[PET-OMat-S+D3(BJ) (machine-learned potential)] YHBrI (R3m): lowest optical phonon at the zone centre (negative if imaginary) = 87.70 cm⁻¹
[DFT (r2SCAN)] HfTiN2 (P63/mmc), (11-20) surface, 7.7 Å film: surface energy = 2.8 J/m2
[DFT (r2SCAN)] Hf6PtIn2 (P-62m), neutral Hf vacancy (V_Hf) (13-fold site), 27-atom supercell: density of states within about 0.4 eV of the Fermi level = 0.766 states/eV per atom
[PET-OMat-S (machine-learned potential)] IrRhCoCu (P3m1), (11-20) surface, 7.9 Å film: surface energy = 2.3 J/m2
[r²SCAN+D3(BJ)] HfTi2S6 (C2/m): formation energy = -1.7 eV/atom
[DFT (LDA)] Ga2AlNP2 (P3m1), In incorporated on the Al sublattice (In_Al) (next to 1 N), 16.7% In doping: theoretical gap between filled and empty levels = 0.000 eV
[SOGGA] CoPd3Ni4 (I4/mmm), (100) surface, 9.2 Å film: work function = 4.9 eV
[DFT (PBEsol)] Sc3Sb2S (P-3m1), (11-20) surface, 7.8 Å film: density of states within about 0.2 eV of the Fermi level = 0.421 states/eV per atom
[DFT (LDA)] Cu2ZnSnSeTe3 (Cm): density of states within about 0.2 eV of the Fermi level = 0.104 states/eV per atom
[DFT (PBEsol)] Ba3Au9Sn2 (C2/m), neutral Sn vacancy (V_Sn), 28-atom cell, μ_i = μ_i(pure element): formation energy = 1.3 eV
[hybrid DFT (HSE06)] HgMg2S2Se (Cm): mean electron effective mass = 0.17 m_e
[DFT (r2SCAN)] Hf2ZrS4Se2, Nb substituting for Zr in a sheet, 1 in 4: theoretical widest gap near the Fermi level = 0.661 eV, theoretical gap between filled and empty levels = 0.331 eV